Na2InGaS4 (space group I-4) by GGA-PBEsol -> formation energy -0.92 eV per atom
Fr2K2OBrCl (space group I4mm, tetragonal) by HSE -> formation energy -1.55 eV per atom
Rb2PdF2Br2 (space group Pmm2, orthorhombic) by GGA-PBEsol -> formation energy -1.71 eV per atom
KNaCa2Br6 (space group R3, rhombohedral) by MACE-MPA-0+D3(BJ) (machine-learned potential) -> formation energy -2.18 eV per atom
PtAg2Cu3 (space group P2/m) by r²SCAN+rVV10 -> formation energy 0.01 eV per atom
AuSbS2 (space group Pm, monoclinic) by BEEF-vdW -> formation energy -0.08 eV per atom
TiSi3C4 (space group R3m, rhombohedral) by HSE -> formation energy -0.23 eV per atom
MgIr2Sn2 (space group P-3m1, trigonal) by HSE -> formation energy -0.41 eV per atom
Ca2O2BrCl (space group C2/m, monoclinic) by optB88-vdW (remark: doubtful: it includes the strain energy of another functional's geometry) -> formation energy -2.44 eV per atom
aluminum monoxycarbide (Al2CO) (space group I-42d, tetragonal) by RPA@r²SCAN -> formation energy -1.50 eV per atom
Sc2MoB6 (space group P6/mmm, hexagonal) by PET-OMAD-S (machine-learned potential) -> formation energy -0.84 eV per atom
VW2NbSi4 (space group Pmm2, orthorhombic) by r²SCAN -> formation energy -0.13 eV per atom
WC-type ZrSe (space group P-6m2) by GGA-PBEsol -> formation energy -1.48 eV per atom
Nb3Co4Zn (space group R-3m, rhombohedral) by r²SCAN -> formation energy -0.15 eV per atom
Ti2Ge (space group P-62m, hexagonal) by r²SCAN -> formation energy -0.68 eV per atom
La2Cu2GeSn (space group P-6m2, hexagonal) by GGA-PBEsol -> formation energy -0.62 eV per atom
Au2P2Se3S (space group P1) by r²SCAN (remark: doubtful: it includes the strain energy of another functional's geometry) -> formation energy -0.09 eV per atom
Ga2SbB2P5 (space group Cm, monoclinic) by HSE -> formation energy -0.12 eV per atom
KCdP (space group P4/nmm, tetragonal) by GGA-PBEsol -> formation energy -0.35 eV per atom
PtPbSeTe (space group Pmn21, orthorhombic) by rVV10 -> formation energy -0.24 eV per atom
ZrNbAl (space group P63/mmc) by GGA-PBEsol -> formation energy -0.31 eV per atom
Ag2CuSbTe4 (space group I-42m, tetragonal) by PET-OMat-S (machine-learned potential) -> formation energy -0.05 eV per atom
Ga2PBi (space group I-42d, tetragonal) by mBEEF (remark: doubtful: it includes the strain energy of another functional's geometry) -> formation energy -0.17 eV per atom
hafnium nitride (HfN) (space group P63/mmc, hexagonal) by r²SCAN+SOC (remark: doubtful: it includes the strain energy of another functional's geometry) -> formation energy -1.95 eV per atom; vs experiment: HfN (B1, Fm-3m): formation enthalpy = -88.2 kcal/mol (298 K)